DFT results

HSE06 predicts that CsCl-type LiPd (r2SCAN-relaxed structure) has a product of bulk resistivity and electron mean free path, ρ₀λ, for constant mean free path of 10.8 ×10⁻¹⁶ Ω m².

PBEsol gives ScAuAl (space group P-62c) (r2SCAN-relaxed structure) an a-axis ρ₀λ figure of merit in the constant-mean-free-path approximation of 42.7 ×10⁻¹⁶ Ω m², a ρ₀λ product along c (constant mean free path approximation) of 15.0 ×10⁻¹⁶ Ω m² and a resistivity-mean free path product ρλ in the constant-λ approximation (from the orientationally averaged conductivity) of 26.4 ×10⁻¹⁶ Ω m².

HSE06 predicts that LuPb3 (space group Pm-3m) (r2SCAN structure) has a product of bulk resistivity and electron mean free path, ρ₀λ, for constant mean free path of 9.81 ×10⁻¹⁶ Ω m².

r2SCAN gives LaNi₉Si₂ (space group I4₁/amd) (r2SCAN-relaxed structure) an a-axis ρ₀λ figure of merit in the constant-mean-free-path approximation of 27.5 ×10⁻¹⁶ Ω m², a ρ₀λ product along c (constant mean free path approximation) of 11.9 ×10⁻¹⁶ Ω m² and a resistivity-mean free path product ρλ in the constant-λ approximation (from the orientationally averaged conductivity) of 19.1 ×10⁻¹⁶ Ω m².

HSE06 gives half-Heusler ZrNiBi (r2SCAN-relaxed structure) a product of bulk resistivity and electron mean free path, ρ₀λ, for constant mean free path of 12.8 ×10⁻¹⁶ Ω m².

LAK predicts that FeB-type TiSi (remark: not checked against measurements) has an a-axis ρ₀λ figure of merit in the constant-mean-free-path approximation of 32.9 ×10⁻¹⁶ Ω m², a ρλ along the b axis at constant λ of 29.8 ×10⁻¹⁶ Ω m², a ρ₀λ product along c (constant mean free path approximation) of 32.9 ×10⁻¹⁶ Ω m² and a product of bulk resistivity and electron mean free path, averaged over current directions, with constant mean free path of 31.8 ×10⁻¹⁶ Ω m².

HSE06 predicts that L12 LaTl₃ (space group Pm-3m) (r2SCAN-relaxed structure) has a product of bulk resistivity and electron mean free path, ρ₀λ, for constant mean free path of 13.4 ×10⁻¹⁶ Ω m².

HSE06 gives SrAlGe (space group P-6m2) (r2SCAN structure) (remark: the lattice has imaginary phonons at 295 K in one or more functionals) an a-axis ρ₀λ figure of merit in the constant-mean-free-path approximation of 17.7 ×10⁻¹⁶ Ω m², a ρ₀λ product along c (constant mean free path approximation) of 25.4 ×10⁻¹⁶ Ω m² and a resistivity-mean free path product ρλ in the constant-λ approximation (from the orientationally averaged conductivity) of 19.7 ×10⁻¹⁶ Ω m².